We ran r²SCAN+rVV10 with HSE06 band edges on a missing Br atom (V_Br) in monoclinic Cs₂RbGe₂Br₇ (C2/m) (2b position, fractional coordinates 0, 0.5, 0, equilibrated with the material's decomposition products) (remark: further charges may be stable) and found that its formation energy with Fermi level in mid gap is 1.16 eV.
When an Al dopant on a Si site (Al_Si) in tetragonal Cd₃SiO₅ (tricadmium silicate) (P4/nmm) (at the defect's most favorable μ limit) is calculated with r²SCAN with HSE06 band edges (remark: further charges may be stable), the formation energy with Fermi level in mid gap is 1.38 eV.
We ran r²SCAN with HSE06 band edges on interstitial H in SnTa2O6 (C2/c) (in the growth that favours it most) and found that its formation energy with Fermi level in mid gap is 1.18 eV.
When a native Sb interstitial (Sbᵢ) in valentinite (antimony trioxide) (at the defect's most favorable μ limit) is calculated with r²SCAN with HSE06 band edges, the formation energy with Fermi level in mid gap is 2.22 eV.
When a Nd dopant on a Cd site (Nd_Cd) in rhombohedral CdZn₄Se₅ (R3m) (at the defect's most favorable μ limit) is calculated with r²SCAN with HSE06 band edges, the formation energy with Fermi level in mid gap is 1.01 eV.
When a N dopant on an O site (N_O) in tetragonal Zr₃TiO₈ (I4̄2m) (Wyckoff position 8i (0.22, 0.22, 0.41), at the chemical potential limit that most favours the defect) is calculated with r²SCAN with HSE06 band edges, the formation energy with Fermi level in mid gap is 1.88 eV.
When a Li dopant on a Ca site (Li_Ca) in orthorhombic CaAlO(BO₃) (Ccc2) (at the defect's most favorable μ limit) is calculated with r²SCAN with HSE06 band edges (remark: further charges may be stable), the formation energy with Fermi level in mid gap is 1.17 eV.
When interstitial O in Pb2B2O5 (P1) (in the growth that favours it most) is calculated with r²SCAN with HSE06 band edges (remark: further charges may be stable), the formation energy with Fermi level in mid gap is 1.46 eV.